{"formula": "La2AuAl7", "sg": "C222", "case": "Al-site Sn (Sn_Al) (site 5 of 5), sublattice concentration 1/21", "xc": "AM05", "density of states within about 0.4 eV of the Fermi level [states/eV per atom]": 0.403}
{"formula": "ScZrRuCo", "sg": "F-43m", "xc": "r2SCAN meta-GGA", "density of states within about 0.4 eV of the Fermi level [states/eV per atom]": 0.481}
{"formula": "BaPt4In", "sg": "F-43m", "xc": "PBEsol+U", "remark": "doubtful", "density of states within about 0.4 eV of the Fermi level [states/eV per atom]": 0.365}
{"formula": "ScCoIn5", "sg": "P4/mmm", "case": "neutral missing In atom (v_In) (11-fold site), periodic cell with 28 atoms", "xc": "DFT-LDA", "density of states within about 0.4 eV of the Fermi level [states/eV per atom]": 0.497}